First-principles data

HSE06 ΔSCF on r2SCAN+rVV10 geometries predicts that an O atom (in C3H9O4Si; bonded to O and C) of the adsorbed product of the step O-SiHMe(OEt)* + O3 → O-SiH(OEt)(OOOMe)* (earlier: SiHMe(OEt)2 binds at O-H and loses OEt as EtOH) on (101) surface of α-cristobalite SiO2 with a single-silanol density of 4.9 nm⁻² (coverage 0.61 per nm²) (remark: not checked against measurements; the product may have lower forms; less sure, as electrons probably drifted into a level that the hole pulls down) has a chemical shift ΔEb of the oxygen 1s binding energy relative to oxygen bonded to oxygen in O3 vapour of -2.03 eV.
optB88-vdW//rev-vdW-DF2 gives SiH2CH3 on Si-terminated tetragonal WSi2(112) with 18.5 preadsorbed W atoms per nm² (1.24 nm² cell) (remark: the same calculation in rev-vdW-DF2 missed its lab check on clean surfaces; an adsorbed state may be short-lived; the layer is metastable) an energy of formation from CH4(g), SiH4(g) and H2(g) of -2.62 eV.
LAK on r2SCAN geometries gives a Ga atom (bonded to 4 O; 2.92 Å from the defect) at interstitial H (charge -1; as a hydroxyl; nearest metals Zn at 2.6 Å, In at 2.7 Å, Ga at 2.8 Å, In at 2.9 Å and In at 2.9 Å) in a-InGaZnO (In:Ga:Zn = 5:1:6) (remark: such values missed their lab check; a learned potential made the glass; it may ionize in a larger cell; metals trap two of the electrons, and in HSE06 such forms are almost never as stable as charge +1) a ⁷¹Ga C_Q of -16.0 MHz.
ωB97M-V//r2SCAN+rVV10 gives acetylacetone (enol) adsorbed on bare β-Si3N4(10-10) (coverage 0.76 per nm², reacted: split into C5H7O2 (on Si) and H (on N), 1 O-H bond opened) (remark: not checked against measurements; other products may be lower) a ΔE_ads, reactive, from the gas phase (exothermic < 0) of -6.09 eV.
r2SCAN+rVV10 predicts that the reaction Mn* + Cl* + C2H6(g) → Mn(C2H5)* + HCl(g) at a top Mn atom (originally bonded to 5 Cl) on MnCl2(10-14) surface (1.58 nm² cell) (remark: not checked against measurements) has a reaction energy of the ligand's uptake of 2.74 eV.
r2SCAN+rVV10 on rescaled r2SCAN geometries predicts that B trapped at a vacancy of N in Ta2N in P-31m (the lowest of the inequivalent N sites, B next to 6 Ta) (remark: not checked against measurements; the lowest interstitial has a host atom off its site, which may take a high barrier to reach; in the undisturbed crystal it would dissolve less, bind to vacancies more strongly and perhaps move faster) has a vacancy trapping energy of interstitial boron neglecting zero-point energy (positive when trapping is favorable) of 2.20 eV and a B–vacancy binding energy (relative to interstitial B, positive for attraction, with r2SCAN ZPE correction) of 2.20 eV.
HSE06 gives substitutional osmium on the tin site (Os_{Sn}) in cassiterite (stannic oxide) (charge +1, spin 3/2, about D2h symmetry, nucleus: Os with 6 O at 1.96 to 1.98 Å, part of the defect and with the most spin) (remark: transition-metal guests' couplings missed their lab check; the orbital term is left out, and may be large; the isotropic part lacks core polarization; in a test radical the isotropic part was over 25% off the all-electron value) a ¹⁸⁹Os hyperfine anisotropy (A∥ − A_iso)/2 of 2.31 MHz.
HSE06 on r2SCAN geometries predicts that an In atom (bonded to 6 O; 3.88 Å from the defect) at an O vacancy with one H 3.3 Å away (charge -1; as H on metal; the missing O was bonded to 3 In; the metals nearest to the vacant site are In at 1.4 Å, In at 1.9 Å, In at 2.3 Å, In at 3.1 Å and In at 3.8 Å) in a-In2O3 (remark: such values missed their lab check, which had only other elements; a learned potential made the glass; metals trap two of the electrons, and in HSE06 such forms are almost never as stable as charge +1; the sign means little, as η is near 1) has a C_Q (e²qQ/h) of ¹¹⁵In of -160 MHz.
HSE06 ΔSCF on r2SCAN+rVV10 geometries gives an O atom (in ClMoO2; bonded to Mo, and to Ti of the surface) of reacted MoO2Cl2 (split into ClMoO2 (on O and Ti) and Cl (on Ti)) on bare rutile TiO2(110) (coverage 0.87 per nm²) (remark: not checked against measurements; other products may be lower) an O 1s BE shift (reference: O attached to Mo in MoO2Cl2 vapor) of -1.39 eV.
harmonic transition-state theory on r2SCAN+rVV10//rev-vdW-DF2 gives the conversion of adsorbed Ru(acac)3 into adsorbed Ru(acac)2 plus adsorbed acac on Ru(0001) covered beforehand with 3.1 C2H5 per nm² (1.59 nm² cell, acac: acetylacetonate) (remark: the same calculation in rev-vdW-DF2 missed its lab check on clean surfaces' barriers; a lower path may have been missed; any barrier to entering the layer is left out; only an estimate, as no saddle converged; may be too fast, as any rise to the separated fragments isn't counted) a log10 of the probability of reaction per impinging gas molecule at 300 °C, provided the layer does not block it of 0.0.
harmonic transition-state theory on rev-vdW-DF2 predicts that the reaction CH3CHCHC(CH3)O* → CH3CCHC(CH3)O* + H* on Al/Ru-terminated RuAl(110) (remark: this method missed its lab check on barriers) has a log10(kf/s⁻¹) at 200 °C of 8.5, a log10(kf/s⁻¹) at 300 °C of 9.4, a log10(kf/s⁻¹) at 400 °C of 10.0, a log10 of the reverse rate constant in s⁻¹ at 300 °C, per site at unit coverages of 8.1 and a log10 of the reaction probability per incident gas molecule at 300 °C of 0.0.
HISS predicts that O vacancy decorated with 2 F atoms near the amorphous HfO2/amorphous InGa3Zn2O8 interface (0.1 Å into the amorphous HfO2 from interface 2) (remark: one site in one model; a metastable level in HSE06; includes a wider rearrangement of the stack; involves a charge at which the stack's own anions bond to each other; the same calculation in HSE06 missed its lab check) has a Fermi level above the amorphous InGa3Zn2O8 VBM at which charge states +2 and +1 have equal formation energy of 1.73 eV.